Computed values

| Crystal | System | Method | Remark | Result |
|---|---|---|---|---|
| the reaction CH3CH2I* → CH3CHI* + H* on Rh(111) precovered with 1.9 acac per nm² | 1.57 nm² cell, acac: acetylacetonate | r2SCAN+rVV10//rev-vdW-DF2 | not checked against measurements; the slab's lower magnetic state isn't used | reaction energy E_rxn, non-interacting separate adsorbates -0.03 eV |
| 4H-SiC(0001) with a single hydrogen atom chemisorbed on each first-layer Si atom | etch step (*C)3Si• + ClF3(g) → (*C)3SiF + ClF2(g) (the dangling bond taking F from ClF3), computational cell spanning 0.98 nm² in the surface plane | RPBE//r2SCAN+rVV10 | not checked against measurements; a state is metallic, and so sensitive to the k-mesh; on the hexagonally stacked one of this polytype's two terraces | reaction energy ΔE_r (free reactants to adsorbed products, desorption excluded) -4.36 eV |
| otherwise clean, 2×1-reconstructed (001) face of silicon with rebonded steps of type SB | reaction GeH3* → GeH2* + H* (decomposition of an adsorbed fragment; the group's H moves to a surface Si atom that is two bonds from its site, and its Ge atom bonds to a surface Si atom that is bonded to its site) at two neighbouring rebonded atoms at a step's foot (Si-GeH3 and Si-H), cell cross-section 4.73 nm² parallel to the surface | RPBE//r2SCAN+rVV10 | not checked against measurements; a bare dimer is flat rather than buckled in some state; its electronic state is in doubt; the steps were kept buckled, though a level form with spins is lower in some methods | energy change of the reaction -0.47 eV |
| Cl/Si0.5Ge0.5(100)-(2×1) at a coverage of one Cl on each dimer atom | etch step (*Ge)GeCl3 → *GeCl + GeCl2(g) (GeCl2 leaving; once the site has reacted with 2 HCl), at the Ge initially bonded to Cl at 2.15, 2.15 and 2.16 Å and to Ge at 2.49 Å, breaking its 2.15 Å and 2.49 Å bonds, 1.22 nm² cell | RPBE//r2SCAN+rVV10 | r2SCAN+rVV10 missed its lab check on desorption; includes the strain of a crowded layer; may include the relief of strain in an etched pit; one random arrangement of the alloy | reaction energy to separated products -1.03 eV; desorption energy of the gas-phase product -0.32 eV |